1. Cr₂Fe₂GeMn₂Si (P4̄m2): r²SCAN interband ε2 (3 eV) 15, interband ε2 (5 eV) 8.3
2. C₁₈H₉F₄NO₂ (P1̄): r2SCAN+rVV10 shifted to the HSE06 gap refractive index at 589 nm (at 42° from b) 1.60, refractive index at 589 nm (at 13° from a) 1.96, refractive index at 589 nm (at 49° from c) 2.19
3. AsBiCa₂O₆ (Cmc2₁): r²SCAN electron mass (along c) 0.49 m_e, electron mass (along a) 0.91 m_e, electron mass (along b) 7.5 m_e
4. BiC₂KO₆ (C2/c): r²SCAN distance to the next valence band 0.00 eV
5. BiLa₂Ni (Pnma): r2SCAN+rVV10 electrons per atom (filled shells, La 5d) 2.2, band centre from the Fermi level (filled shells, La 5d) -1.99 eV, electrons per atom (filled shells, La 4f) 0.2, band centre from the Fermi level (filled shells, La 4f) -1.58 eV, electrons per atom (filled shells, Ni 3d) 8.8, band centre from the Fermi level (filled shells, Ni 3d) -1.83 eV
6. Bi₆O₁₅P₂Zn (C2): r²SCAN hole mass (along a) 4.6 m_e, hole mass (along b) 5.9 m_e
7. C7H4BrF2NO (P212121): r2SCAN+rVV10 electron mass (along c) 5.8 m_e, electron mass (along a) 6.6 m_e, electron mass (along b) 11 m_e
8. As₃GeTe₃Y₈ (R3̄m): r2SCAN+rVV10 nearest neighbours (Y–As) 2.84 Å, nearest neighbours (Y–Ge) 2.87 Å, nearest neighbours (Y–Te) 3.08 Å